r2SCAN shifted to the HSE06 gap predicts that Y3Ga5SiO14 (P3) has a static index of refraction (electronic only) of 1.84, an electronic dielectric constant of 3.38, a real part of the complex refractive index at 589 nm of 1.86, a Δn(λ → ∞) of 0.025, a birefringence at a wavelength of 589 nm of 0.026 and a νd of 51.

r2SCAN predicts that BiHP4O12 (P-1) has a hole band mass in a direction inclined at 12° to [001] of 11 m0, a hole mass mh at 13 degrees from [1−10] of 16 m0 and a hole mass 16° off the bc-plane normal of 48 m0.